Task: estimate the DFT-PBEsol result for trigonal CrMoW3N5 [P3m1] (-1% strain applied along the [0001] axis) (remark: doubtful).
Answer: total magnetic moment per atom 0.08 Bohr magnetons per atom